Calculated properties

With r2SCAN, we obtain for Si at the Σ5 (310)[001] symmetric tilt grain boundary in bcc Mo (one solute atom per 0.78 nm²) (remark: not checked against measurements) a ΔE_seg,FS from substitutional bulk Mo, solute in as-cleaved position, negative if bound of -1.59 eV.

With DD-PBE0 on HSE06 geometries, we obtain for the complex formed by O in an interstitial position and a Zn substitutional in elemental silicon (Si) (q = -1, S = 1/2, approximate Cs symmetry) a spin population summed over all O atoms of 0.04 electrons, a spin population summed over all Si atoms of 0.82 electrons and a spin population summed over all Zn atoms of 0.13 electrons.